Calculated properties

bare Ir(111), ordered monolayer of the amine C18H39N (R-NH2 → RNH2*, R = octadecyl), 3.93 molecules per nm², 1 per cell by r2SCAN+rVV10 on rev-vdW-DF2 geometries (remark: not checked against measurements) => work function of the uncoated surface 5.63 eV
clean tantalum (110) surface, ordered monolayer of the sulfonic acid C18H38O3S (R-SO3H → RSO3* + ½ H2, R = octadecyl), surface density 4.35 molecules per nm², 1 in each cell by optB88-vdW on rev-vdW-DF2 geometries (remark: not checked against measurements; noisy by about 0.05 eV) => work function of the uncoated surface 4.99 eV
clean aluminum (111) surface, ordered monolayer of the thiol C6H6S (R-SH → RS* + ½ H2, R = phenyl), surface density 3.63 molecules per nm², 1 in each cell by optB88-vdW on rev-vdW-DF2 geometries (remark: not checked against measurements; noisy by about 0.05 eV) => work function of the uncoated surface 4.23 eV